Calculations on the etch step (*O)3SiF + PF5(g) → (*O)2SiF2 + *OPF4 (PF5 breaking the Si-O back bond) on amorphous SiO<sub>2</sub> surface bearing 4.1 OH per square nanometer (at the Si that starts bonded to F at 1.56, O at 1.61, O at 1.62 and O at 1.63 Å, whose 1.61 Å bond breaks, 1.45 nm² cell) with transition-state theory on HSE06-D3(BJ)//r2SCAN+rVV10 (remark: r2SCAN+rVV10 missed its lab check on barriers; one patch of a glass that a learned potential made; one site of one small amorphous model; the surface is metastable, as it has a lower form) yield a log₁₀[r(1 Torr, 25 °C)/s⁻¹] for reaction from the gas phase (r per free site) of -13.0, a log₁₀[r(1 Torr, 250 °C)/s⁻¹] for reaction from the gas phase (r per free site) of -7.6, a log₁₀[r(1 Torr, 600 °C)/s⁻¹] for reaction from the gas phase (r per free site) of -4.5, a log₁₀[k(25 °C)/s⁻¹] for reaction from the adsorbed complex of -12.8, a log₁₀[k(250 °C)/s⁻¹] for reaction from the adsorbed complex of -2.9 and a log₁₀[k(600 °C)/s⁻¹] for reaction from the adsorbed complex of 2.4. With transition-state theory on HSE06-D3(BJ)//r2SCAN+rVV10 with a ωB97M-V cluster correction, we obtain for the etch step (*Ge)2SiCl2 + HCl(g) → (*Ge)SiCl3 + *GeH (HCl breaking the Si-Ge back bond; once the site has reacted with 1 Cl2; Ge in place of two of the site's Si neighbours) on Si(100)-(2×1):Cl with one Cl on each dimer atom (1.18 nm² cell) (remark: r2SCAN+rVV10 missed its lab check on barriers; a lower path may exist; includes the strain of a crowded layer) a log10 of the rate of passing over the activation barrier in s⁻¹ per available site, gas reactant at 1 Torr, 25 °C of -31.5, a log10 of the rate of passing over the activation barrier in s⁻¹ per available site, gas reactant at 1 Torr, 250 °C of -16.9, a log10 of the rate of passing over the activation barrier in s⁻¹ per available site, gas reactant at 1 Torr, 600 °C of -9.0, a log10 of the rate coefficient in s⁻¹ for crossing the activation barrier from the adsorbed state, 25 °C of -25.2 and a log10 of the rate coefficient in s⁻¹ for crossing the activation barrier from the adsorbed state, 250 °C of -9.7. With transition-state theory on ωB97M-V//r2SCAN+rVV10, we obtain for the reaction GeH4(g) + H* → GeH3* + H2(g) (exchange with a surface group; the molecule's Ge atom gives one of its own H atoms to the leaving group, and takes the surface's) at a surface Si atom on Si(001)-2x1:H containing one Ge atom in the subsurface position right below the reaction site (2.36 nm² cell) (remark: not checked against measurements; a lower path may exist) a log10 of the gas-surface reaction rate in s⁻¹ per free site at a reactant gas pressure of 1 Torr and 400 °C of -10.2, a log10 of the gas-surface reaction rate in s⁻¹ per free site at a reactant gas pressure of 1 Torr and 600 °C of -6.6, a log10 of the gas-surface reaction rate in s⁻¹ per free site at a reactant gas pressure of 1 Torr and 800 °C of -4.4, a log10 of the gas-surface reaction rate in s⁻¹ per free site at a reactant gas pressure of 1 Torr and 1000 °C of -2.8, a lg(k/s⁻¹), adsorbed state → TS, at 400 °C of -2.8 and a lg(k/s⁻¹), adsorbed state → TS, at 600 °C of 0.9. Calculations on the etch step (*N)2SiF2 + HCl(g) → (*N)SiClF2 + *NH (HCl breaking the Si-N back bond; once the site has reacted with 1 HF) on amorphous Si3N4 with 4.3 F and 4.3 NH per nm² (at the Si that starts bonded to F at 1.58, F at 1.58, N at 1.72 and N at 1.74 Å, whose 1.72 Å bond breaks, 1.16 nm² cell) with transition-state theory on rev-vdW-DF2//r2SCAN+rVV10 (remark: r2SCAN+rVV10 missed its lab check on barriers; its edge-sharing tetrahedra may be unusually reactive; one patch of a glass that a learned potential made; one site of one small amorphous model; the surface is metastable, as it has a lower form) yield a log₁₀[r(1 Torr, 25 °C)/s⁻¹] for reaction from the gas phase (r per free site) of -11.0, a log₁₀[r(1 Torr, 250 °C)/s⁻¹] for reaction from the gas phase (r per free site) of -5.3, a log₁₀[r(1 Torr, 600 °C)/s⁻¹] for reaction from the gas phase (r per free site) of -2.3, a log₁₀[k(25 °C)/s⁻¹] for reaction from the adsorbed complex of -6.1, a log₁₀[k(250 °C)/s⁻¹] for reaction from the adsorbed complex of 1.6 and a log₁₀[k(600 °C)/s⁻¹] for reaction from the adsorbed complex of 5.6. Calculations on the etch step CH2F2(g) → CH2F (on 1 Hf and 1 O) + F (on 1 Hf) (CH2F2 breaking its C-F bond) on bare a-HfO<sub>2</sub> slab (1.19 nm² cell) with transition-state theory on r2SCAN+rVV10 (remark: not checked against measurements; one patch of a glass that a learned potential made) yield a log10 of the rate of passing over the activation barrier in s⁻¹ per available site, gas reactant at 1 Torr, 250 °C of 3.7, a log10 of the rate of passing over the activation barrier in s⁻¹ per available site, gas reactant at 1 Torr, 600 °C of 3.0, a log10 of the rate coefficient in s⁻¹ for crossing the activation barrier from the adsorbed state, 25 °C of 1.3, a log10 of the rate coefficient in s⁻¹ for crossing the activation barrier from the adsorbed state, 250 °C of 6.0 and a log10 of the rate coefficient in s⁻¹ for crossing the activation barrier from the adsorbed state, 600 °C of 8.5. With transition-state theory on r2SCAN+rVV10, we obtain for the etch step CHF3(g) → CF2 (near the surface, with no covalent bond to it) + F (on 1 Al) + H (on 1 O) (CHF3 breaking its C-F bond) on bare (0001) face of alpha-phase Al<sub>2</sub>O<sub>3</sub> (1.37 nm² cell) (remark: not checked against measurements) a log10 of the rate of passing over the activation barrier in s⁻¹ per available site, gas reactant at 1 Torr, 250 °C of 4.5, a log10 of the rate of passing over the activation barrier in s⁻¹ per available site, gas reactant at 1 Torr, 600 °C of 3.6, a log10 of the rate coefficient in s⁻¹ for crossing the activation barrier from the adsorbed state, 25 °C of 4.7, a log10 of the rate coefficient in s⁻¹ for crossing the activation barrier from the adsorbed state, 250 °C of 8.1 and a log10 of the rate coefficient in s⁻¹ for crossing the activation barrier from the adsorbed state, 600 °C of 10.0. With transition-state theory on rev-vdW-DF2//r2SCAN+rVV10, we obtain for the reaction O-H* + MoO2Cl2 → O-MoO2Cl* + HCl (first ligand exchange) on (010)-oriented β-Ga<sub>2</sub>O<sub>3</sub> with a hydroxylated surface, 5.8 terminal and 5.8 bridge-bonded OH per nm² (1.37 nm² cell) (remark: r2SCAN+rVV10 missed its lab check on barriers; a higher saddle may lie on the way) a log10 of the gas-surface reaction rate in s⁻¹ per free site at a reactant gas pressure of 1 Torr and 300 °C of 4.2, a log10 of the gas-surface reaction rate in s⁻¹ per free site at a reactant gas pressure of 1 Torr and 400 °C of 3.6, a lg(k/s⁻¹), adsorbed state → TS, at 100 °C of 2.6, a lg(k/s⁻¹), adsorbed state → TS, at 200 °C of 4.7, a lg(k/s⁻¹), adsorbed state → TS, at 300 °C of 6.1 and a lg(k/s⁻¹), adsorbed state → TS, at 400 °C of 7.0. Calculations on the reaction Si3H8(g) → Si2H5* + SiH3* (dissociative adsorption) at two bonded surface atoms (bare Ge and bare Ge) on H/Ge(110) surface, H-covered everywhere but the reaction site (1.36 nm² cell) with transition-state theory on rev-vdW-DF2//r2SCAN+rVV10 (remark: r2SCAN+rVV10 missed its lab check on barriers) yield a log10 of the gas-surface reaction rate in s⁻¹ per free site at a reactant gas pressure of 1 Torr and 300 °C of -4.1, a log10 of the gas-surface reaction rate in s⁻¹ per free site at a reactant gas pressure of 1 Torr and 400 °C of -3.5, a log10 of the gas-surface reaction rate in s⁻¹ per free site at a reactant gas pressure of 1 Torr and 500 °C of -3.0, a lg(k/s⁻¹), adsorbed state → TS, at 300 °C of 4.1, a lg(k/s⁻¹), adsorbed state → TS, at 400 °C of 5.2 and a lg(k/s⁻¹), adsorbed state → TS, at 500 °C of 6.1. With transition-state theory on r2SCAN+rVV10, we obtain for the reaction H(g) + CH3* → CH2* + H2(g) (abstraction by a radical) at a surface Si atom at a step's edge on bilayer-stepped 4H-SiC(000-1), otherwise H-saturated (a neighbouring Si bears H, 2.62 nm² cell) (remark: this method missed its lab check on barriers; a barrierless path may exist) a log10 of the gas-surface reaction rate in s⁻¹ per free site at a reactant gas pressure of 1 Torr and 1100 °C of 5.2, a log10 of the gas-surface reaction rate in s⁻¹ per free site at a reactant gas pressure of 1 Torr and 1350 °C of 5.3 and a log10 of the gas-surface reaction rate in s⁻¹ per free site at a reactant gas pressure of 1 Torr and 1600 °C of 5.3. With transition-state theory on r2SCAN+rVV10, we obtain for the reaction Mo(CO)6 → Mo(CO)5* + CO* (dissociative adsorption) on clean Al(111) (1.10 nm² cell) (remark: this method missed its lab check on barriers) a log10 of the gas-surface reaction rate in s⁻¹ per free site at a reactant gas pressure of 1 Torr and 100 °C of -5.6, a log10 of the gas-surface reaction rate in s⁻¹ per free site at a reactant gas pressure of 1 Torr and 200 °C of -4.3, a log10 of the gas-surface reaction rate in s⁻¹ per free site at a reactant gas pressure of 1 Torr and 300 °C of -3.5, a log10 of the gas-surface reaction rate in s⁻¹ per free site at a reactant gas pressure of 1 Torr and 400 °C of -2.8, a lg(k/s⁻¹), adsorbed state → TS, at 100 °C of 1.9 and a lg(k/s⁻¹), adsorbed state → TS, at 200 °C of 4.0. With transition-state theory on HSE06-D3(BJ)//r2SCAN+rVV10, we obtain for the etch step CHF3(g) → CF2 (near the surface, with no covalent bond to it) + F (on 1 Ga) + H (on 1 N) (CHF3 breaking its C-F bond) on pristine GaN(10-10) (0.99 nm² cell) (remark: not checked against measurements) a log₁₀[r(1 Torr, 25 °C)/s⁻¹] for reaction from the gas phase (r per free site) of -0.4, a log₁₀[r(1 Torr, 250 °C)/s⁻¹] for reaction from the gas phase (r per free site) of 0.7, a log₁₀[r(1 Torr, 600 °C)/s⁻¹] for reaction from the gas phase (r per free site) of 1.6, a log₁₀[k(25 °C)/s⁻¹] for reaction from the adsorbed complex of 3.0, a log₁₀[k(250 °C)/s⁻¹] for reaction from the adsorbed complex of 7.2 and a log₁₀[k(600 °C)/s⁻¹] for reaction from the adsorbed complex of 9.6.